Cs$_2$NaCdF$_6$ in Fm$\bar{3}$m, +3.6% biaxial strain in the (001) plane / PBEsol (remark: without LO-TO splitting) / highest-frequency Γ mode without LO–TO splitting 420 cm^-1